unsaturated bond on a Si atom bonded to three O atoms, close to the interface of SiO₂ on Si₀.₇₅Ge₀.₂₅(110) strained to match Si, 4.3 Å into the amorphous SiO2 from interface 2, total charge 0, reaction: Si• + HCl → Si-Cl + H by r²SCAN + transition-state theory with a kT/h prefactor (remark: one path at one site in one model; an end point may not be fully relaxed; a higher saddle may be missing; not checked against measurements) -> log10(k_f/s⁻¹) with zero-point energy correction at 125 °C 4.5, log10(k_f/s⁻¹) with zero-point energy correction at 400 °C 8.2, decadic logarithm of the ZPVE-corrected rate constant of the reverse reaction in s⁻¹ at 125 °C -8.2, decadic logarithm of the ZPVE-corrected rate constant of the reverse reaction in s⁻¹ at 400 °C 0.6
SiO₂ on (001) silicon (model 2), Si dangling bond (backed by three Si, a centre of the Pb family) near the interface, 1.1 Å into the Si from interface 1, total charge 0, reaction: Si-H → bare Si + H in a nearby bond by RPBE + transition-state theory with a kT/h prefactor (remark: one path at one site in one model; the same calculation in HSE06 missed its lab check) -> log10(k_f/s⁻¹) with zero-point energy correction at 125 °C -17.0, log10(k_f/s⁻¹) with zero-point energy correction at 400 °C -4.6, decadic logarithm of the ZPVE-corrected rate constant of the reverse reaction in s⁻¹ at 125 °C 5.9, decadic logarithm of the ZPVE-corrected rate constant of the reverse reaction in s⁻¹ at 400 °C 9.0
threefold-coordinated Ga atom with one dangling bond and three N neighbours, near the interface between Al₂O₃ and Al₀.₂₅Ga₀.₇₅N(0001), 0.9 Å into the Al0.25Ga0.75N from interface 1, the Ga face, (0001), of Al0.25Ga0.75N against Al2O3, total charge 0, reaction: Ga-H → bare Ga + H on a nearby anion by HSE06 + transition-state theory with a kT/h prefactor (remark: one path at one site in one model; not checked against measurements) -> log10(k_f/s⁻¹) with zero-point energy correction at 125 °C -17.9, log10(k_f/s⁻¹) with zero-point energy correction at 400 °C -5.1, decadic logarithm of the ZPVE-corrected rate constant of the reverse reaction in s⁻¹ at 125 °C 4.8, decadic logarithm of the ZPVE-corrected rate constant of the reverse reaction in s⁻¹ at 400 °C 8.4
an O vacancy near the interface of SiO2 on the polar faces of 4H-SiC, 3.5 Å into the amorphous SiO2 from interface 1, the Si face, (0001), of 4H-SiC against SiO2, total charge 0, reaction: Si-Si + HF → Si-F + H-Si by HSE06 + transition-state theory with a kT/h prefactor (remark: one path at one site in one model; only one step of a longer route, starting from an intermediate; not checked against measurements) -> log10(k_f/s⁻¹) with zero-point energy correction at 125 °C 4.0, log10(k_f/s⁻¹) with zero-point energy correction at 400 °C 7.9, decadic logarithm of the ZPVE-corrected rate constant of the reverse reaction in s⁻¹ at 125 °C -28.5, decadic logarithm of the ZPVE-corrected rate constant of the reverse reaction in s⁻¹ at 400 °C -11.3
Si dangling bond with three Si back-bonds in the near-interface region of Si(001) covered by HfSiO₄, 0.6 Å into the Si from interface 1, the upper (001) face of Si against HfSiO4, total charge -1, reaction: Si-H + H in a bond of the channel → bare Si + H2 by r²SCAN + transition-state theory with a kT/h prefactor (remark: one path at one site in one model; the bonds that change differ from those named; the same calculation in HSE06 missed its lab check) -> log10(k_f/s⁻¹) with zero-point energy correction at 125 °C 4.3, log10(k_f/s⁻¹) with zero-point energy correction at 400 °C 8.0, decadic logarithm of the ZPVE-corrected rate constant of the reverse reaction in s⁻¹ at 125 °C 3.6, decadic logarithm of the ZPVE-corrected rate constant of the reverse reaction in s⁻¹ at 400 °C 7.6
regular bond between Si and O near the interface of monoclinic HfO₂(001) on non-crystalline SiO₂, 0.6 Å into the amorphous SiO2 from interface 1, total charge 0, reaction: Si-O + HCl → Si-Cl + H-O by r²SCAN+rVV10 + transition-state theory with a kT/h prefactor (remark: one path at one site in one model; the bonds that change differ from those named; an end point may not be fully relaxed; not checked against measurements) -> log10(k_f/s⁻¹) with zero-point energy correction at 125 °C -11.7, log10(k_f/s⁻¹) with zero-point energy correction at 400 °C -1.4, decadic logarithm of the ZPVE-corrected rate constant of the reverse reaction in s⁻¹ at 125 °C 6.1, decadic logarithm of the ZPVE-corrected rate constant of the reverse reaction in s⁻¹ at 400 °C 9.1
Si₂Ge≡Ge• centre near the SiO₂/relaxed Si₀.₅Ge₀.₅(001) interface, 0.5 Å into the Si0.5Ge0.5 from interface 2, total charge +1, reaction: Ge-H + H in a bond of the channel → bare Ge + H2 by r²SCAN + transition-state theory with a kT/h prefactor (remark: one path at one site in one model; the reactants have a lower arrangement; the same calculation in HSE06 missed its lab check) -> log10(k_f/s⁻¹) with zero-point energy correction at 125 °C -2.5, log10(k_f/s⁻¹) with zero-point energy correction at 400 °C 4.0
regular Al–O bond, near-interface, SiO₂ on Al₀.₂₅Ga₀.₇₅N polar faces, 0.1 Å into the amorphous SiO2 from interface 1, the metal face, (0001), of Al0.25Ga0.75N against SiO2, total charge 0, reaction: Al-O + H2O → Al-OH + H-O by r²SCAN+rVV10 + transition-state theory with a kT/h prefactor (remark: one path at one site in one model; may include a change elsewhere in the stack; not checked against measurements) -> log10(k_f/s⁻¹) with zero-point energy correction at 125 °C -17.0, log10(k_f/s⁻¹) with zero-point energy correction at 400 °C -4.6
Ge dangling bond with three Ge back-bonds in the near-interface region of Ge(110) covered by GeO₂, 0.8 Å into the Ge from interface 2, total charge 0, reaction: Ge• + H2 → Ge-H + H by RPBE + transition-state theory with a kT/h prefactor (remark: one path at one site in one model; the released atom ends up bonded, not free; not checked against measurements) -> log10(k_f/s⁻¹) with zero-point energy correction at 125 °C -3.0, log10(k_f/s⁻¹) with zero-point energy correction at 400 °C 3.7, decadic logarithm of the ZPVE-corrected rate constant of the reverse reaction in s⁻¹ at 125 °C 4.2, decadic logarithm of the ZPVE-corrected rate constant of the reverse reaction in s⁻¹ at 400 °C 8.0
Si dangling bond with two Si and one O back bonds near the Si(001)/HfO₂ interface, 0.6 Å into the Si from interface 2, the lower (001) face of Si against HfO2, total charge 0, reaction: Si-H + HF → Si-F + H2 by HISS + transition-state theory with a kT/h prefactor (remark: one path at one site in one model; not checked against measurements) -> log10(k_f/s⁻¹) with zero-point energy correction at 125 °C -1.7, log10(k_f/s⁻¹) with zero-point energy correction at 400 °C 4.5, decadic logarithm of the ZPVE-corrected rate constant of the reverse reaction in s⁻¹ at 125 °C -18.5, decadic logarithm of the ZPVE-corrected rate constant of the reverse reaction in s⁻¹ at 400 °C -5.4
vacant O site near the boundary between non-crystalline Hf₀.₅Zr₀.₅O₂ and non-crystalline SiO₂, 5.4 Å into the amorphous SiO2 from interface 1, total charge 0, reaction: Si-Si + H2 → Si-H + H-Si by r²SCAN+rVV10 + transition-state theory with a kT/h prefactor (remark: one path at one site in one model; not checked against measurements) -> log10(k_f/s⁻¹) with zero-point energy correction at 125 °C -29.6, log10(k_f/s⁻¹) with zero-point energy correction at 400 °C -12.0
regular oxygen atom near the interface of Si₄O₅N₂ on silicon(001), 0.2 Å into the Si from interface 1, total charge +1, reaction: H in a bond of the channel → H on the interface's O by r²SCAN + transition-state theory with a kT/h prefactor (remark: one path at one site in one model; an end point may not be fully relaxed; more than one step, with one saddle converged; the reactants have a lower arrangement; not checked against measurements) -> log10(k_f/s⁻¹) with zero-point energy correction at 125 °C 3.2, log10(k_f/s⁻¹) with zero-point energy correction at 400 °C 7.4